DFT results

trigonal InAlMo2O8 in P-3m1, No. 164, (0001) biaxial strain, ε = -0.5% by r2SCAN => strain energy 0.455 meV per atom, average in-plane stress (tensile positive) -0.898 GPa
tetragonal Fr2NbOF5 in I4mm, No. 107, under uniaxial strain of -4.5% in the [100] direction by r2SCAN => strain energy 2.030 meV per atom, σ_uniaxial (tensile > 0) -0.659 GPa
SnPtS2Se2 in P-3m1, +2% biaxial strain in the (0001) plane, other dimensions held by r2SCAN+rVV10 => strain energy 9.873 meV per atom, average in-plane stress (tensile positive) 3.457 GPa
rocksalt AgCl in Fm-3m, No. 225, under uniaxial strain of -0.8% in the [111] direction by PBEsol => strain energy 0.054 meV per atom, σ_uniaxial (tensile > 0) -0.106 GPa
hexagonal ZrGa2 in P6/mmm, No. 191, [0001]–[11-20] shear strain: +4.5% by MACE-MPA-0 (machine-learned potential) => strain energy 11.71 meV per atom, shear component of the stress tensor 4.729 GPa
monoclinic MgZnPbSnS4 in P2/m, No. 10, +2.4% uniaxial deformation along [010], cell otherwise fixed by PBEsol => strain energy 3.686 meV per atom, σ_uniaxial (tensile > 0) 2.319 GPa
Si4GeSn3 in Cmm2, +4.5% biaxial strain in the (001) plane, other dimensions held by GFN1-xTB (tight binding) => strain energy 66.13 meV per atom, average in-plane stress (tensile positive) 5.732 GPa
tetragonal GaAl4N2P3 in I-4m2, No. 119, under biaxial strain of +1.6% in the (001) plane, other dimensions fixed by SG4 => strain energy 6.566 meV per atom, average in-plane stress (tensile positive) 4.175 GPa
kesterite Cu2ZnSnS4, under uniaxial strain of +2% in the [001] direction by PBEsol => strain energy 1.297 meV per atom, σ_uniaxial (tensile > 0) 1.095 GPa
In2Ga4NP4As in P1, +0.5% biaxial strain in the (100) plane by r2SCAN+rVV10 => strain energy 0.503 meV per atom, average in-plane stress (tensile positive) 0.789 GPa
tetragonal Na2HgSiS4 in I-42m, No. 121, under uniaxial strain of -3% in the [110] direction by r2SCAN => strain energy 4.415 meV per atom, σ_uniaxial (tensile > 0) -1.958 GPa
rhombohedral InAl3As2Sb2 in R3m, No. 160, (0001) biaxial strain, ε = -3% by r2SCAN => strain energy 21.36 meV per atom, average in-plane stress (tensile positive) -4.320 GPa
monoclinic Ag3Tl2BiO6 in C2/m, No. 12, (100) biaxial strain, ε = -0.8% by r2SCAN => strain energy 0.629 meV per atom, average in-plane stress (tensile positive) -0.740 GPa
trigonal W3MoS2Se6 in P3m1, No. 156, (0001) biaxial strain, ε = -0.75% by r2SCAN+D3(BJ) => strain energy 1.803 meV per atom, average in-plane stress (tensile positive) -1.965 GPa
TeO3 in R-3c, +1.6% biaxial strain in the (10-10) plane by r2SCAN => strain energy 5.602 meV per atom, average in-plane stress (tensile positive) 4.778 GPa
triclinic MgBeSn2P2As2 in P1, No. 1, (001) biaxial strain, ε = +1% by PBEsol => strain energy 1.283 meV per atom, average in-plane stress (tensile positive) 0.874 GPa